DFT results

YbBi2O4Br in P4/mmm, #123, at 600 kelvin
functional: r²SCAN
lattice thermal conductivity (a): 4.6 W/(m K)
lattice thermal conductivity (b): 4.6 W/(m K)
lattice thermal conductivity (c): 0.82 W/(m K)

layered perovskite NaYTiO4 in Pbcm, #57, hole carriers
functional: r2SCAN + spin-orbit coupling
Seebeck coefficient at 900 K (doping 1e+18 per cm³): 836 μV/K
Seebeck coefficient at 900 K (doping 1e+19 per cm³): 638 μV/K
Seebeck coefficient at 900 K (doping 1e+20 per cm³): 442 μV/K
Seebeck coefficient at 900 K (doping 1e+21 per cm³): 259 μV/K

GeNb2O6 in R3m, #160
functional: r²SCAN
rms displacement along one axis at 298 K (Ge): 0.101 Å
rms displacement along one axis at 298 K (Nb): 0.074 Å
rms displacement along one axis at 298 K (O): 0.094 Å

Rb2PtSe2 in Immm
functional: r2SCAN+rVV10
energy above hull: 0.0 meV/atom
cohesive energy: 3.69 eV/atom
density: 6.06 g/cm³
formation energy with spin-orbit coupling: -1.042 eV/atom

IrAl3 in P63/mmc, #194
functional: HSE06 + spin-orbit coupling
undoped carriers of each sign (300 K): 2.1e+21 per cm³
undoped carriers of each sign (600 K): 2.1e+21 per cm³
undoped carriers of each sign (900 K): 2.1e+21 per cm³

SiO2 in C2221, #20
functional: r²SCAN
strongest Raman line: 386 cm-1
strongest Raman line percent of area: 36
strongest Raman line efficiency: 21 ×10⁻⁹ per cm per sr
total Raman efficiency: 59 ×10⁻⁹ per cm per sr
mean electronic permittivity: 2.15
measured: SiO2 (α-quartz, P3121): electronic permittivity 2.4

Cd3ZnO4 in Cmmm, #65, hole carriers
functional: r2SCAN + spin-orbit coupling
remark: The undoped crystal's own electrons and holes change the coefficient by 10 μV/K or more up to 10¹⁹ per cm³ at 300 K, up to 10²⁰ at 600 K and up to 10²⁰ at 900 K, and the second set's often at heavier doping and lower temperature too. Those values, of which some even have their sign reversed, hang on the gap, and on giving electrons and holes the same relaxation time. r2SCAN usually makes a gap too narrow. HSE06 gives these bands a gap of 0.92 eV
highest power factor over relaxation time (300 K): 35 ×10¹⁰ W/(m K² s)
highest power factor over relaxation time (600 K): 90 ×10¹⁰ W/(m K² s)
highest power factor over relaxation time (900 K): 130 ×10¹⁰ W/(m K² s)

La3BiO7 in Cmcm
functional: r²SCAN
rms displacement at 298 K (La, a): 0.073 Å
rms displacement at 298 K (La, b): 0.091 Å
rms displacement at 298 K (La, c): 0.071 Å
rms displacement at 298 K (Bi, a): 0.057 Å
rms displacement at 298 K (Bi, b): 0.065 Å
rms displacement at 298 K (Bi, c): 0.055 Å

Cs2PbCl6 in Fm-3m, holes
functional: r2SCAN + spin-orbit coupling
Seebeck coefficient at 600 K (doping 1e+18 per cm³): 802 μV/K
Seebeck coefficient at 600 K (doping 1e+19 per cm³): 604 μV/K
Seebeck coefficient at 600 K (doping 1e+20 per cm³): 406 μV/K
Seebeck coefficient at 600 K (doping 1e+21 per cm³): 210 μV/K

NaLi2BP2O8 in P-1, #2, hole carriers
functional: HSE06 + spin-orbit coupling
highest power factor over relaxation time (300 K): 6.4 ×10¹⁰ W/(m K² s)
highest power factor over relaxation time (600 K): 10 ×10¹⁰ W/(m K² s)
highest power factor over relaxation time (900 K): 11 ×10¹⁰ W/(m K² s)

MnAlSi in Pnma, #62
functional: r²SCAN
rms displacement at 298 K (Mn, a): 0.048 Å
rms displacement at 298 K (Mn, b): 0.048 Å
rms displacement at 298 K (Mn, c): 0.055 Å
rms displacement at 298 K (Al, a): 0.065 Å
rms displacement at 298 K (Al, b): 0.064 Å
rms displacement at 298 K (Al, c): 0.058 Å

Ga2Al2GeO8 in C2/m, #12, at 300 kelvin
functional: r²SCAN
lattice thermal conductivity within one 100 nm grain (a): 4.7 W/(m K)
lattice thermal conductivity within one 100 nm grain (b): 16 W/(m K)
lattice thermal conductivity within one 100 nm grain (c): 6.6 W/(m K)

Y2AlVO6 in P21/c
functional: r2SCAN+U and HSE06
electronic permittivity: 4.12
ionic permittivity: 13.4
refractive index: 2.03
birefringence: 0.014
reflectance below the gap: 0.116
electronic polarisability: 13.1 Å³ per formula unit

BaTaVO6 in P3, #143, hole carriers
functional: HSE06 + spin-orbit coupling
Seebeck coefficient at 900 K (doping 1e+18 per cm³): 835 μV/K
Seebeck coefficient at 900 K (doping 1e+19 per cm³): 637 μV/K
Seebeck coefficient at 900 K (doping 1e+20 per cm³): 440 μV/K
Seebeck coefficient at 900 K (doping 1e+21 per cm³): 248 μV/K

AgSi2BO6 in C2/c, #15, at 300 kelvin
functional: r²SCAN
frequency below which heat is carried (50%): 191 cm-1
frequency below which heat is carried (90%): 430 cm-1

PdSe2 in Pa-3, #205
functional: r²SCAN
resistivity at 300 K: 70.0 μΩ cm